TPSS gives Ba1 Bi1 O6 Sn1 Sr1 (space group No. 216) (remark: doubtful: the cell and its end members may not have kept one structure) an energy of mixing from Ba2SnBiO6 and Sr2SnBiO6 in the Fm-3m structure of 1.854 meV/atom.